Relaxed structures from a DFT study of a Ge vacancy near the interface of SiO2 on relaxed Si0.25Ge0.75(001)

They can include metastable forms and reference structures, such as a clean host or a free molecule. Learned potentials proposed many of the starting structures, and made any amorphous part.

A periodic cell (Ge69H4O72Si66, charge -2), relaxed in r2SCAN:
211
Lattice="11.2212 0 0 0 11.2212 0 0.0683 0.5976 30.4881" pbc="T T T"
O 10.717 5.358 0.145
O 3.721 0.04 0.281
O 11.167 0.321 0.352
O 5.375 9.265 0.421
Ge 1.729 7.393 0.544
Ge 6.852 1.118 0.593
Si 4.853 4.773 0.754
Si 6.727 6.355 0.763
Si 1.033 1.437 0.89
Si 10.169 10.349 0.89
Si 9.694 4.381 0.966
Si 2.868 0.266 1.73
Si 5.891 8.367 1.707
Ge 2.951 5.767 1.895
Ge 5.735 2.879 1.95
Ge 0.239 8.694 2.038
Ge 8.505 0.155 2.219
Ge 11.068 2.876 2.302
Ge 8.388 5.74 2.334
Ge 4.144 1.601 3.298
Ge 4.336 7.231 3.288
Ge 7.034 9.805 3.322
Ge 1.467 4.398 3.355
Ge 9.894 7.322 3.415
Ge 1.624 10.24 3.376
Ge 7.113 4.132 3.574
Ge 9.948 1.365 3.963
Ge 5.569 0.11 4.666
Si 2.926 8.659 4.663
Si 2.797 2.98 4.771
Ge 5.604 5.702 4.782
Ge 0.028 5.813 4.775
Si 8.451 8.615 4.826
Si 8.49 2.904 5.073
Ge 1.147 1.494 5.786
Ge 9.862 10.234 5.911
Si 4.132 4.382 6.132
Ge 7.033 7.183 6.122
Ge 1.445 7.323 6.081
Si 4.194 9.996 6.114
Ge 6.934 1.528 6.213
Si 9.855 4.432 6.236
Ge 2.697 0.213 7.365
Si 11.212 8.743 7.398
Ge 0.078 2.989 7.482
Ge 5.522 3.01 7.542
Ge 2.78 5.835 7.513
Ge 5.602 8.635 7.508
Ge 8.421 0.15 7.556
Ge 8.436 5.827 7.57
Ge 4.091 1.594 8.917
Ge 9.819 1.641 8.923
Ge 4.191 7.235 8.938
Ge 9.842 7.331 8.886
Ge 1.395 10.003 8.891
Ge 1.403 4.406 8.954
Ge 7.022 4.372 8.958
Ge 7.008 9.995 8.975
Si 8.449 3.007 10.344
Ge 5.578 5.79 10.343
Ge 11.181 5.82 10.323
Si 2.807 8.633 10.328
Si 8.416 8.639 10.345
Ge 5.559 11.419 10.34
Ge 11.206 11.412 10.34
Si 2.803 3.038 10.352
Ge 1.423 1.642 11.744
Ge 7.035 1.634 11.729
Si 4.179 4.399 11.729
Si 9.791 4.393 11.722
Ge 1.414 7.202 11.711
Ge 7.008 7.221 11.723
Si 4.187 10.002 11.714
Si 9.781 10.009 11.697
Ge 5.624 3.087 13.123
Ge 8.392 5.764 13.113
Ge 5.554 8.609 13.143
Ge 11.147 8.588 13.052
Ge 2.862 11.422 13.12
Ge 8.442 11.403 13.136
Ge 11.207 3.05 13.164
Ge 2.793 5.755 13.161
Ge 1.355 9.989 14.396
Ge 4.31 1.639 14.548
Ge 9.803 7.132 14.523
Ge 7.056 9.951 14.544
Ge 9.809 1.634 14.587
Ge 6.97 4.487 14.65
Ge 4.112 7.217 14.603
Ge 1.419 4.372 14.687
Si 2.631 8.62 15.896
Si 8.478 8.563 15.918
Ge 0.048 11.381 15.931
Si 2.853 2.902 16.022
Si 8.398 3.039 15.955
Ge 5.735 11.396 15.974
Ge 5.54 5.948 16.12
Ge 11.214 5.853 16.1
Ge 3.743 10.396 17.005
Si 2.01 0.886 17.103
Si 10.286 9.543 17.101
Si 0.806 7.857 17.249
Si 7.207 1.569 17.329
Ge 9.878 4.232 17.444
Si 4.253 4.311 17.36
Si 7.039 7.41 17.419
H 10.898 3.192 17.938
O 8.405 0.938 18.311
O 7.727 6.306 18.395
Si 5.533 2.675 18.519
O 3.312 5.08 18.52
O 6.471 8.558 18.476
H 3.94 10.041 18.479
O 9.874 9.965 18.652
O 1.836 0.827 18.772
O 1 7.706 18.907
O 4.354 1.607 18.954
Si 8.867 5.501 19.205
Si 8.991 11.102 19.387
O 0.895 5.205 19.639
Si 2.924 1.58 19.705
Si 2.389 4.621 19.766
O 9.937 6.589 19.789
O 2.292 3.04 19.886
O 6.177 3.17 19.928
Si 0.319 6.686 19.963
Si 6.644 9.168 19.966
O 7.689 10.395 20.054
O 9.944 0.608 20.506
O 8.138 4.813 20.495
O 5.201 9.691 20.522
Si 6.698 4.255 20.983
O 7.154 8.026 21.021
O 5.581 5.424 21.059
O 3.188 0.959 21.161
O 2.974 5.13 21.175
O 3.968 7.505 21.306
O 0.679 7.099 21.482
Si 4.221 5.966 21.727
Si 4.419 8.987 21.764
Si 10.553 11.446 21.97
O 3.123 9.819 22.232
O 10.081 9.919 22.191
O 0.947 11.456 22.186
O 6.858 3.486 22.387
Si 2.556 11.341 22.375
Si 6.946 7.999 22.631
O 5.54 8.778 22.945
O 9.905 1.196 23.083
Si 0.506 6.819 23.061
O 6.924 6.476 23.156
O 4.228 5.794 23.334
O 11.03 5.394 23.377
O 8.145 8.704 23.413
Si 9.691 9.101 23.519
O 10.723 7.898 23.694
O 3.09 0.663 23.802
O 1.923 6.923 23.821
Si 6.569 3.041 23.909
O 5.186 2.227 24.053
Si 9.325 1.901 24.418
O 7.716 2.001 24.363
O 9.897 3.389 24.47
Si 3.211 6.247 24.518
Si 10.161 4.949 24.675
Si 7.188 5.906 24.658
O 6.561 4.412 24.789
O 8.786 5.789 24.824
O 9.791 9.991 24.822
Si 4.092 1.362 24.877
O 2.816 4.95 25.377
O 3.935 7.338 25.459
O 3.214 2.393 25.745
O 6.541 6.978 25.695
O 9.749 1.123 25.771
O 4.793 11.534 25.904
O 11.006 5.182 26.019
Si 10.268 10.84 26.075
O 0.665 10.82 26.191
Si 5.204 7.559 26.448
Si 3.251 3.834 26.462
O 5.231 9.128 26.848
O 4.703 4.162 27.082
Si 4.573 10.577 27.221
O 9.645 10.169 27.406
O 2.966 10.47 27.431
Si 10.771 5.089 27.617
Si 1.469 11.026 27.597
O 2.24 3.812 27.69
O 5.05 6.675 27.789
O 1.358 1.366 27.948
O 9.263 5.575 27.966
O 10.977 3.554 28.131
Si 5.292 5.128 28.241
O 6.856 4.727 28.341
O 0.625 6.101 28.284
Si 1.198 2.876 28.483
O 5.211 11.161 28.597
O 0.69 10.155 28.715
Si 10.348 9.68 28.794
O 10.372 8.088 29.029
Si 8.118 5.4 29.101
Si 0.253 7.003 29.6
O 4.572 4.939 29.667
O 7.565 6.797 29.749
H 7.634 2.259 29.843
O 1.516 2.925 30.048
O 9.539 10.387 29.989
O 8.72 4.439 30.272
Si 5.242 11.341 30.254
H 2.787 8.977 30.415

A periodic cell (Ge69H4O72Si66, charge -3, net moment 1 μB), relaxed in r2SCAN:
211
Lattice="11.2212 0 0 0 11.2212 0 0.0683 0.5976 30.4881" pbc="T T T"
O 3.522 0.074 0.172
O 10.622 5.739 0.289
O 10.996 0.403 0.368
Ge 6.578 1.278 0.464
O 5.267 9.414 0.524
Ge 2.013 7.592 0.618
Si 4.808 4.839 0.705
Si 6.647 6.447 0.709
Si 0.886 1.52 0.834
Si 9.662 4.583 0.958
Si 9.927 10.585 1.083
Si 2.733 0.284 1.645
Si 5.878 8.429 1.708
Ge 5.566 2.949 1.933
Ge 2.949 5.741 1.898
Ge 8.169 0.453 2.095
Ge 10.968 3.037 2.174
Ge 8.231 5.783 2.338
Ge 1.889 9.366 2.483
Ge 10.778 9.58 3.098
Ge 4.061 1.534 3.274
Ge 1.431 4.363 3.337
Ge 4.439 7.111 3.28
Ge 7.052 9.846 3.306
Ge 9.763 7.315 3.471
Ge 7.025 4.106 3.565
Ge 9.932 1.354 3.68
Si 2.941 8.501 4.532
Ge 5.533 11.282 4.637
Ge 11.188 5.765 4.736
Si 2.671 2.85 4.771
Ge 5.577 5.589 4.819
Si 8.494 2.843 4.889
Si 8.358 8.569 4.915
Ge 1.07 1.252 5.813
Si 9.95 10.047 5.868
Ge 1.449 7.206 6.02
Si 4.126 9.936 6.038
Ge 6.988 1.459 6.119
Si 4.087 4.237 6.107
Si 9.814 4.33 6.159
Ge 6.949 7.111 6.158
Ge 2.709 0.154 7.376
Ge 0.021 2.86 7.414
Ge 11.189 8.617 7.401
Ge 8.489 11.26 7.428
Ge 5.544 2.892 7.496
Ge 2.764 5.716 7.476
Ge 8.421 5.732 7.537
Ge 5.509 8.557 7.485
Ge 4.132 1.486 8.908
Ge 9.784 1.542 8.892
Ge 1.369 4.275 8.896
Ge 7.003 4.286 8.922
Ge 4.136 7.147 8.927
Ge 9.823 7.186 8.908
Ge 1.413 9.932 8.895
Ge 7.018 9.927 8.881
Si 2.807 2.944 10.306
Si 8.428 2.922 10.319
Ge 5.562 5.713 10.311
Ge 11.172 5.685 10.31
Si 2.783 8.549 10.337
Si 8.392 8.555 10.297
Ge 5.588 11.322 10.318
Ge 11.194 11.333 10.315
Ge 7.032 1.548 11.716
Ge 1.421 1.564 11.716
Si 4.167 4.317 11.697
Si 9.779 4.292 11.714
Ge 1.391 7.102 11.693
Ge 6.995 7.147 11.697
Si 4.197 9.917 11.695
Si 9.762 9.926 11.662
Ge 11.13 8.507 13.024
Ge 5.618 3.012 13.1
Ge 11.208 2.967 13.149
Ge 2.789 5.676 13.139
Ge 8.389 5.694 13.091
Ge 5.556 8.538 13.135
Ge 2.868 11.347 13.092
Ge 8.446 11.326 13.119
Ge 1.349 9.915 14.364
Ge 4.31 1.569 14.534
Ge 9.793 7.071 14.515
Ge 7.058 9.889 14.54
Ge 9.811 1.557 14.572
Ge 6.962 4.421 14.631
Ge 4.104 7.149 14.58
Ge 1.416 4.303 14.667
Si 8.401 2.973 15.932
Si 8.489 8.516 15.921
Si 2.628 8.558 15.874
Ge 0.059 11.315 15.912
Si 2.853 2.841 16.005
Ge 5.747 11.342 15.979
Ge 11.224 5.8 16.081
Ge 5.538 5.9 16.1
Ge 3.744 10.333 16.991
Si 2.017 0.827 17.089
Si 10.3 9.5 17.11
Si 0.811 7.805 17.239
Si 7.225 1.526 17.34
Si 4.246 4.269 17.333
Ge 9.882 4.18 17.412
Si 7.036 7.371 17.403
H 10.896 3.148 17.937
O 8.423 0.928 18.352
O 7.713 6.256 18.377
Si 5.536 2.651 18.498
O 3.293 5.036 18.493
O 6.494 8.526 18.476
H 3.925 9.97 18.467
O 9.918 9.961 18.666
O 1.844 0.787 18.765
O 4.361 1.573 18.927
O 1.015 7.654 18.901
Si 8.871 5.457 19.163
Si 9.028 11.085 19.411
Si 2.936 1.548 19.683
O 0.892 5.165 19.671
O 9.933 6.555 19.746
Si 2.391 4.586 19.755
O 2.297 3.004 19.883
O 6.136 3.17 19.924
Si 0.31 6.651 19.955
Si 6.676 9.139 19.96
O 7.733 10.354 20.068
O 8.149 4.772 20.46
O 5.239 9.68 20.52
O 9.964 0.586 20.554
Si 6.697 4.258 20.953
O 5.606 5.454 21.032
O 7.18 7.995 21.016
O 3.226 0.939 21.141
O 3.002 5.104 21.152
O 3.953 7.507 21.252
O 0.623 7.097 21.478
Si 4.231 5.974 21.687
Si 4.435 8.97 21.742
Si 10.591 11.554 22.039
O 3.157 9.815 22.235
O 0.989 11.451 22.183
O 6.858 3.512 22.366
Si 2.597 11.34 22.367
O 10.01 10.127 22.473
Si 6.964 7.966 22.623
O 5.543 8.72 22.927
O 10.085 1.467 23.077
Si 0.487 6.873 23.068
O 6.98 6.446 23.154
O 4.244 5.833 23.298
O 11.005 5.464 23.446
O 8.134 8.691 23.422
O 10.753 7.994 23.706
Si 9.643 9.143 23.679
O 3.138 0.683 23.784
O 1.933 6.958 23.773
Si 6.623 3.073 23.894
O 5.275 2.207 24.043
O 7.834 2.101 24.324
Si 9.438 2.021 24.459
Si 3.22 6.29 24.475
O 10.015 3.483 24.75
Si 7.207 5.926 24.68
O 6.587 4.43 24.79
Si 10.216 5.07 24.812
Si 4.14 1.389 24.857
O 8.798 5.841 24.921
O 9.602 9.821 25.117
O 2.844 4.992 25.34
O 3.925 7.392 25.412
O 9.78 1.099 25.731
O 3.268 2.451 25.69
O 6.521 7.011 25.672
O 4.816 11.566 25.898
O 11.101 5.466 26.099
O 0.595 10.707 26.233
Si 10.199 10.834 26.197
Si 3.301 3.884 26.425
Si 5.182 7.596 26.42
O 5.206 9.162 26.82
O 4.759 4.202 27.032
Si 4.543 10.604 27.199
O 2.933 10.534 27.367
Si 1.447 11.104 27.571
O 1.301 1.48 27.706
O 2.292 3.872 27.655
Si 10.857 5.287 27.701
O 9.627 10.442 27.655
O 5.012 6.714 27.755
O 9.338 5.783 27.979
O 11.01 3.705 28.083
Si 5.329 5.177 28.2
O 6.919 4.869 28.255
Si 1.198 2.941 28.385
O 0.725 6.171 28.519
O 5.147 11.158 28.593
O 0.739 10.406 28.842
O 10.559 8.241 28.916
Si 10.427 9.841 28.951
Si 8.15 5.558 29.061
O 4.614 4.935 29.614
H 7.369 2.438 29.729
O 7.544 6.924 29.717
Si 0.324 7.219 29.738
O 1.506 2.844 29.944
H 3.198 8.609 30.127
O 8.774 4.593 30.209
Si 5.094 11.421 30.236
O 9.635 10.214 30.284

A periodic cell (Ge69H4O72Si66, charge -4), relaxed in r2SCAN:
211
Lattice="11.2212 0 0 0 11.2212 0 0.0683 0.5976 30.4881" pbc="T T T"
O 3.54 0.09 0.152
O 11.006 0.402 0.34
O 10.67 5.687 0.289
Ge 6.606 1.267 0.47
O 5.271 9.41 0.513
Ge 2.076 7.563 0.57
Si 4.824 4.825 0.713
Si 6.658 6.441 0.715
Si 0.887 1.51 0.845
Si 9.678 4.562 0.968
Si 9.954 10.558 1.058
Si 2.747 0.274 1.63
Si 5.882 8.43 1.706
Ge 5.582 2.936 1.935
Ge 2.964 5.722 1.899
Ge 8.206 0.432 2.093
Ge 10.96 3.005 2.206
Ge 8.247 5.78 2.34
Ge 1.924 9.334 2.417
Ge 10.828 9.563 3.053
Ge 4.06 1.533 3.271
Ge 1.427 4.359 3.34
Ge 4.447 7.109 3.276
Ge 7.059 9.851 3.304
Ge 9.778 7.337 3.445
Ge 7.029 4.11 3.569
Ge 9.922 1.323 3.733
Si 2.941 8.507 4.507
Ge 5.539 11.293 4.637
Ge 11.182 5.779 4.727
Si 2.674 2.855 4.773
Ge 5.593 5.605 4.824
Si 8.488 2.854 4.902
Si 8.401 8.616 4.91
Ge 1.057 1.252 5.812
Si 9.97 10.149 5.859
Ge 1.434 7.234 6.009
Si 4.122 9.943 6.027
Ge 6.982 1.47 6.136
Si 4.086 4.255 6.102
Ge 6.975 7.148 6.145
Si 9.808 4.348 6.16
Ge 2.702 0.158 7.375
Ge 11.227 2.865 7.413
Ge 11.163 8.656 7.385
Ge 8.462 11.249 7.443
Ge 5.531 2.906 7.501
Ge 2.749 5.731 7.463
Ge 8.418 5.752 7.54
Ge 5.509 8.568 7.479
Ge 4.117 1.498 8.912
Ge 9.753 1.552 8.886
Ge 1.357 4.286 8.889
Ge 6.995 4.301 8.923
Ge 4.127 7.157 8.916
Ge 9.817 7.211 8.906
Ge 1.401 9.939 8.895
Ge 6.992 9.948 8.904
Si 8.414 2.934 10.325
Si 2.79 2.955 10.306
Ge 5.548 5.724 10.312
Ge 11.155 5.696 10.305
Si 2.773 8.555 10.335
Si 8.375 8.566 10.3
Ge 5.557 11.337 10.339
Ge 11.174 11.345 10.308
Ge 1.398 1.572 11.71
Ge 7.011 1.565 11.725
Si 4.154 4.324 11.701
Si 9.765 4.308 11.719
Ge 1.377 7.111 11.694
Ge 6.98 7.159 11.699
Si 4.17 9.925 11.707
Si 9.746 9.938 11.664
Ge 11.116 8.518 13.027
Ge 5.603 3.029 13.117
Ge 2.773 5.683 13.142
Ge 8.37 5.704 13.092
Ge 5.54 8.548 13.142
Ge 8.425 11.337 13.123
Ge 2.84 11.357 13.087
Ge 11.19 2.975 13.153
Ge 1.328 9.929 14.372
Ge 4.286 1.574 14.536
Ge 9.778 7.079 14.515
Ge 9.789 1.567 14.577
Ge 4.086 7.157 14.587
Ge 7.041 9.899 14.551
Ge 1.403 4.307 14.673
Ge 6.947 4.439 14.651
Si 8.373 2.975 15.934
Si 8.483 8.53 15.926
Si 2.608 8.569 15.873
Ge 0.041 11.329 15.922
Si 2.846 2.854 16.018
Ge 5.734 11.361 15.987
Ge 11.213 5.809 16.082
Ge 5.516 5.909 16.114
Ge 3.729 10.343 16.991
Si 2.002 0.839 17.094
Si 10.296 9.509 17.119
Si 0.8 7.814 17.239
Si 7.218 1.526 17.348
Si 4.238 4.277 17.348
Ge 9.866 4.182 17.402
Si 7.024 7.385 17.403
H 10.874 3.155 17.947
O 8.427 0.942 18.368
O 7.704 6.276 18.386
Si 5.528 2.654 18.491
O 3.274 5.038 18.513
O 6.487 8.542 18.483
H 3.901 9.977 18.47
O 9.903 9.952 18.682
O 1.829 0.799 18.774
O 4.349 1.578 18.925
O 1.003 7.645 18.905
Si 8.86 5.458 19.155
Si 9.024 11.091 19.415
Si 2.931 1.55 19.687
O 0.877 5.156 19.701
Si 2.379 4.584 19.774
O 9.92 6.549 19.762
O 2.295 3.003 19.925
O 6.117 3.153 19.936
Si 0.298 6.648 19.959
Si 6.674 9.152 19.963
O 7.728 10.367 20.086
O 8.137 4.766 20.451
O 5.237 9.687 20.534
O 9.966 0.595 20.558
Si 6.691 4.245 20.949
O 5.601 5.443 21.043
O 7.176 8 21.017
O 3.231 0.922 21.139
O 2.99 5.113 21.172
O 3.961 7.506 21.268
O 0.616 7.105 21.483
Si 4.23 5.97 21.696
Si 4.44 8.971 21.754
Si 10.594 11.523 22.03
O 0.992 11.455 22.192
O 3.159 9.81 22.255
O 6.87 3.507 22.369
O 10.052 10.057 22.396
Si 2.6 11.337 22.37
Si 6.969 7.968 22.622
O 5.551 8.724 22.939
O 10.056 1.382 23.11
Si 0.491 6.862 23.069
O 6.985 6.447 23.153
O 4.251 5.827 23.308
O 11.011 5.45 23.437
O 8.146 8.689 23.417
Si 9.663 9.134 23.642
O 10.755 7.97 23.733
O 3.137 0.687 23.787
O 1.936 6.946 23.777
Si 6.621 3.07 23.893
O 5.269 2.21 24.04
O 7.822 2.092 24.339
Si 9.425 1.999 24.471
Si 3.224 6.28 24.482
O 10.016 3.465 24.707
Si 7.209 5.922 24.675
O 6.583 4.429 24.788
Si 10.217 5.05 24.798
Si 4.141 1.386 24.858
O 8.8 5.822 24.913
O 9.635 9.888 25.039
O 2.847 4.984 25.348
O 3.928 7.384 25.419
O 3.273 2.444 25.701
O 6.527 7.009 25.668
O 9.77 1.121 25.776
O 4.823 11.559 25.891
O 11.099 5.436 26.088
O 0.612 10.74 26.215
Si 10.214 10.843 26.177
Si 3.307 3.878 26.436
Si 5.189 7.591 26.422
O 5.212 9.158 26.816
O 4.767 4.199 27.035
Si 4.552 10.601 27.198
O 2.94 10.532 27.363
O 9.635 10.369 27.602
Si 1.454 11.103 27.571
O 1.317 1.474 27.74
O 2.301 3.866 27.667
Si 10.86 5.276 27.696
O 5.025 6.708 27.755
O 9.341 5.772 27.972
O 11.018 3.696 28.084
Si 5.34 5.17 28.207
O 6.929 4.861 28.255
Si 1.206 2.941 28.407
O 0.731 6.171 28.493
O 5.162 11.158 28.584
O 0.732 10.375 28.814
Si 10.418 9.815 28.93
O 10.55 8.217 28.956
Si 8.16 5.551 29.067
O 4.623 4.929 29.616
H 7.379 2.432 29.725
O 7.553 6.916 29.716
Si 0.348 7.197 29.743
O 1.508 2.868 29.966
H 3.253 8.515 30.04
O 8.79 4.586 30.208
O 9.598 10.257 30.22
Si 5.113 11.423 30.234

A periodic cell (Ge69H4O72Si66, charge -2, net moment 2 μB), relaxed in r2SCAN:
211
Lattice="11.2212 0 0 0 11.2212 0 0.0683 0.5976 30.4881" pbc="T T T"
O 10.641 5.481 0.133
O 11.16 0.338 0.353
O 3.619 11.217 0.353
Ge 6.739 1.174 0.53
O 5.355 9.31 0.46
Ge 1.679 7.466 0.581
Si 4.812 4.83 0.746
Si 6.695 6.397 0.761
Si 0.988 1.495 0.872
Si 9.661 4.454 0.944
Si 10.105 10.414 0.887
Si 5.883 8.399 1.733
Si 2.821 0.369 1.79
Ge 5.696 2.935 1.936
Ge 2.909 5.81 1.911
Ge 8.394 0.231 2.126
Ge 0.133 8.738 2.082
Ge 11.024 2.967 2.229
Ge 8.346 5.769 2.339
Ge 4.181 1.622 3.329
Ge 4.313 7.261 3.3
Ge 7.067 9.818 3.335
Ge 1.464 4.386 3.361
Ge 1.68 10.145 3.383
Ge 9.862 7.309 3.464
Ge 7.052 4.182 3.584
Ge 9.831 1.446 3.757
Ge 5.59 0.091 4.683
Si 2.791 2.95 4.79
Ge 5.577 5.726 4.808
Ge 0.034 5.791 4.786
Si 2.931 8.63 4.766
Si 8.495 8.658 4.881
Si 8.454 2.921 5.011
Ge 1.227 1.321 5.769
Ge 10.024 10.215 5.938
Si 4.14 4.35 6.142
Ge 7.073 7.171 6.119
Ge 1.437 7.268 6.144
Ge 6.983 1.493 6.207
Si 9.868 4.372 6.211
Si 4.244 9.976 6.167
Ge 2.76 0.178 7.426
Ge 0.076 2.871 7.427
Ge 5.553 2.965 7.539
Ge 2.795 5.774 7.54
Ge 5.645 8.585 7.532
Si 11.202 8.668 7.469
Ge 8.474 11.309 7.534
Ge 8.468 5.778 7.566
Ge 9.829 1.583 8.928
Ge 1.405 4.306 8.929
Ge 4.209 7.192 8.949
Ge 9.867 7.252 8.931
Ge 1.424 9.947 8.912
Ge 4.145 1.555 8.951
Ge 7.044 4.335 8.955
Ge 7.053 9.963 8.977
Si 8.468 2.966 10.346
Ge 5.6 5.749 10.349
Ge 11.201 5.727 10.331
Si 2.831 8.588 10.347
Ge 11.23 11.366 10.347
Si 2.824 2.988 10.358
Si 8.439 8.591 10.356
Ge 5.601 11.372 10.359
Ge 7.065 1.591 11.741
Si 9.81 4.335 11.74
Si 4.197 4.357 11.732
Ge 1.435 7.137 11.706
Ge 7.027 7.181 11.732
Si 4.215 9.959 11.724
Si 9.804 9.964 11.705
Ge 1.444 1.596 11.752
Ge 11.173 8.535 13.048
Ge 5.645 3.046 13.126
Ge 8.414 5.724 13.117
Ge 2.886 11.381 13.124
Ge 8.47 11.362 13.146
Ge 11.228 3.001 13.177
Ge 2.814 5.712 13.169
Ge 5.577 8.569 13.154
Ge 1.377 9.945 14.394
Ge 9.823 7.094 14.528
Ge 4.328 1.603 14.552
Ge 9.83 1.594 14.601
Ge 4.129 7.182 14.605
Ge 7.076 9.917 14.553
Ge 1.436 4.334 14.693
Ge 6.986 4.454 14.652
Si 8.501 8.53 15.922
Si 2.652 8.586 15.899
Ge 0.072 11.341 15.932
Si 2.871 2.869 16.026
Si 8.416 3.011 15.959
Ge 5.752 11.365 15.979
Ge 11.236 5.82 16.107
Ge 5.557 5.919 16.12
Ge 3.761 10.364 17.011
Si 2.031 0.854 17.107
Si 10.305 9.513 17.105
Si 0.826 7.83 17.247
Si 7.216 1.547 17.328
Si 4.26 4.293 17.36
Si 7.051 7.387 17.416
Ge 9.891 4.208 17.453
H 10.908 3.17 17.958
O 8.417 0.916 18.304
O 7.728 6.282 18.398
Si 5.547 2.666 18.52
O 3.308 5.07 18.508
O 6.487 8.545 18.468
H 3.955 10.01 18.485
O 9.895 9.947 18.655
O 1.855 0.805 18.777
O 1.021 7.694 18.906
O 4.369 1.6 18.965
Si 8.878 5.49 19.205
Si 9.009 11.087 19.381
Si 2.934 1.576 19.705
O 0.898 5.203 19.66
Si 2.392 4.615 19.762
O 9.943 6.591 19.775
O 2.291 3.034 19.872
O 6.197 3.173 19.924
Si 0.324 6.688 19.964
Si 6.658 9.157 19.956
O 7.71 10.377 20.052
O 9.961 0.613 20.49
O 8.154 4.814 20.505
O 5.217 9.689 20.512
Si 6.706 4.263 20.978
O 5.59 5.435 21.043
O 7.158 8.01 21.011
O 3.198 0.975 21.17
O 2.988 5.122 21.168
O 3.967 7.511 21.292
O 0.663 7.129 21.481
Si 4.228 5.972 21.713
Si 4.428 8.99 21.751
Si 10.563 11.468 21.96
O 3.138 9.828 22.226
O 10.065 9.953 22.196
O 0.956 11.456 22.185
O 6.847 3.505 22.388
Si 2.566 11.347 22.377
Si 6.949 7.989 22.619
O 5.548 8.775 22.933
O 9.928 1.244 23.06
Si 0.508 6.871 23.064
O 6.918 6.47 23.158
O 4.235 5.809 23.323
O 11.021 5.456 23.394
O 8.156 8.681 23.397
Si 9.682 9.133 23.521
O 10.759 7.971 23.719
O 3.096 0.668 23.807
O 1.938 6.959 23.796
Si 6.572 3.058 23.909
O 5.19 2.244 24.06
O 7.722 2.013 24.343
Si 9.333 1.947 24.39
O 9.876 3.445 24.442
Si 3.218 6.279 24.498
Si 10.154 4.996 24.685
Si 7.184 5.925 24.668
O 6.577 4.423 24.802
O 8.783 5.839 24.848
O 9.713 10.041 24.818
Si 4.088 1.386 24.878
O 2.812 4.988 25.362
O 3.933 7.376 25.437
O 9.77 1.186 25.749
O 3.203 2.429 25.725
O 6.529 6.999 25.698
O 4.781 11.571 25.924
O 11.001 5.203 26.033
Si 10.237 10.889 26.053
O 0.633 10.819 26.156
Si 3.239 3.869 26.443
Si 5.19 7.591 26.441
O 5.216 9.159 26.849
O 4.685 4.191 27.079
Si 4.535 10.598 27.222
O 9.606 10.257 27.399
O 2.926 10.479 27.392
Si 10.76 5.132 27.632
Si 1.438 11.056 27.555
O 2.216 3.851 27.663
O 5.015 6.71 27.78
O 1.329 1.404 27.874
O 9.249 5.621 27.967
O 10.965 3.6 28.159
Si 5.267 5.166 28.235
O 6.834 4.781 28.329
O 0.613 6.148 28.302
Si 1.187 2.9 28.453
O 5.114 11.173 28.628
O 0.661 10.22 28.699
Si 10.32 9.747 28.77
O 10.349 8.152 28.968
Si 8.094 5.452 29.093
Si 0.216 7.086 29.587
O 4.545 4.978 29.66
O 7.539 6.846 29.747
H 7.497 2.302 29.762
O 1.548 2.903 30.011
O 9.516 10.418 29.985
O 8.689 4.485 30.262
Si 5.153 11.367 30.281
H 2.75 9.05 30.466
